Computed values

| formula | symmetry | system | functional | distance between the W-W neighbours that the load stretches most (at 0% compressive strain) [Å] | distance between the W-W neighbours that the load stretches most (at 0.8% compressive strain) [Å] | distance between the W-W neighbours that the load stretches most (at 2% compressive strain) [Å] | distance between the W-W neighbours that the load stretches most (at 4% compressive strain) [Å] | distance between the W-W neighbours that the load stretches most (at 6% compressive strain) [Å] | distance between the W-W neighbours that the load stretches most (at 8% compressive strain) [Å] |
|---|---|---|---|---|---|---|---|---|---|
| W | Im-3m | under [111] uniaxial compressive stress | r2SCAN | 2.743 | 2.746 | 2.751 | 2.759 | 2.769 | 2.777 |